DFT results

When Cu4Nd3Ge4 [Immm] is calculated with r2SCAN meta-GGA (remark: 4f moments left out), the net magnetic moment is 0.00 μB per atom.
When GaBe4AsTe4 [R3m] is calculated with HSE06 hybrid DFT, the calculated least direct gap is 1.42 eV.
When RhTeCl [Pmmn] is calculated with r2SCAN+rVV10, the net magnetic moment is 0.00 μB per atom.
When Au2Ti3C2 (0001) [R-3m] is calculated with r2SCAN+rVV10, the work function is 3.73 eV.